Within LDA, a sheet of Ge2SSe (P21/m) (3 layers) is found to have a hole mass (harmonic mean over directions) of 0.705 m_e.
Within HSEsol, a 2D form of Hf2 S4 Se1 Te3 Zr2 (remark: doubtful: the k-points may have missed a band edge, or a crossing of bands) is found to have an electron affinity of 5.04 eV.
Within PBE, the (010) surface of Zr2SiGe (P21/m) (7.7 Å film) is found to have a work function of 3.53 eV.
The (100) surface plane of orthorhombic Mo1 Ta1 W1 (Fmm2) (4.8 Å film) was studied in r2SCAN, where its work function equals 3.98 eV.
The (010) surface of In3GaP2As2 (Cm) (8.3 Å film) was studied in PET-OMat-S (machine-learned potential), where its surface energy equals 0.51 J/m².
Within HSE06, a sheet of SnPtS2Se2 (Pm) (3 layers) is found to have a calculated smallest direct gap of 1.466 eV.
The (001) surface plane of cubic strontium disilicide (P4132) (4.9 Å film) was studied in r2SCAN, where its work function equals 3.33 eV.
Within PBE, monoclinic Al3 Ga1 Mg6 O12 (Cm) is found to have a formation energy of -2.58 eV per atom.
Lithium replacing zinc in cubic Mg1 O4 Zn3 (Pm-3m) (1 in 12) was studied in PBE, where its lattice constant a equals 4.294 Å, its mean distance from the doped site to its 6 nearest neighbours equals 2.179 Å and its change in volume per atom equals -1.217 %.
The (11-20) surface plane of rhombohedral Hg4 Se5 Zn1 (R3m) (4.4 Å film) was studied in PBE, where its ionization potential equals 5.49 eV.
Within PBE, a neutral missing tungsten atom (site 1 of 2) in trigonal Cr1 Mo1 N4 W2 (P3m1) (32-atom cell) (remark: doubtful) is found to have a mean outward shift of the defect site's first shell of neighbours of 0.039 Å and a largest shift of a host atom of 0.220 Å.
The (11-20) surface plane of rhombohedral C1 Hf1 Ti1 (R3m) (7.9 Å film) was studied in SevenNet-0 (machine-learned potential), where its surface energy equals 2.27 J/m².
The (11-20) surface plane of trigonal Cd1 Hg1 Se1 Te1 (P3m1) (6.7 Å film) was studied in LDA, where its electron affinity equals 4.50 eV.
Within PET-OMat-S (machine-learned potential), a neutral Mg vacancy (next to 12 Cu, 2 Mg and 2 Pd) in Mg3PdCu8 (P-4m2) (24-atom cell, from the pure elements) is found to have a formation energy of 1.93 eV.
Within PBE+D3(BJ), antimony replacing tellurium (site 4 of 4) in orthorhombic tungsten(IV) telluride (12.5% Sb) is found to have a lattice constant a of 3.482 Å, a lattice constant b of 6.350 Å, a lattice constant c of 13.21 Å, a mean distance from the doped site to its 3 nearest neighbours of 2.830 Å and a change in volume per atom of -1.749 %.
Within PBE, the (110) surface plane of orthorhombic Pt1 Re1 S2 Te2 (Imm2) (15.3 Å film) is found to have a calculated band gap of 0.00 eV.